| formula | space group | system | theory | remark | DOS near EF (about ±0.4 eV) [states/eV per atom] |
|---|---|---|---|---|---|
| orthorhombic W3TaS8 | Imm2, #44 | P_S (site 4 of 4), 1 in 16 | rev-vdW-DF2 | - | 0.273 |
| ZrNiSi | Imm2 | - | rev-vdW-DF2 | - | 0.589 |
| triclinic ordered Ta0.5Nb0.5C | P-1, #2 | V_C[0] (site 5 of 5), 32-atom cell | r²SCAN | - | 0.340 |
| hexagonal RuYP | P-62m, #189 | V_Ru[0], 27-atom cell | r²SCAN | - | 0.300 |
| tetragonal Tl2PdNaF6 | I4/mmm, #139 | - | rev-vdW-DF2 | - | 0.319 |
| Pt2S2SeTe | Cm | - | r2SCAN+rVV10 | doubtful: the average over energy may be far from the value at the Fermi level itself, and can even change the other way | 0.179 |
| A15 AuTa3 | - | - | WC | - | 1.125 |
| orthorhombic Ga3CuIr4 | Fmmm, #69 | - | LDA | - | 0.387 |